r²SCAN+D3(BJ) gives H incorporated on the O sublattice (H_O) (4-fold site) in polar orthorhombic HfO2 [No. 29] (1 in 16) a ΔE_sub of 6.40 eV.
HSE06 hybrid DFT gives Pt incorporated on the Fe sublattice (Pt_Fe) in FeIr7 [No. 139] (1 in 4) (remark: doubtful: it includes the strain energy of another functional's geometry) a ΔE_sub of 1.45 eV.
DFT (PBEsol) gives Zn substituting for In (site 2 of 2) in Gd3InO6 [R-3] (1 in 4) a ΔE_sub of 2.56 eV.
r2SCAN meta-GGA gives Ni substituting for Co in MgZrIrCo [F-43m] (1 in 8) (remark: doubtful: the cells may be in different spin or electronic states, so their differences needn't come from the stated change) a ΔE_sub of -1.45 eV.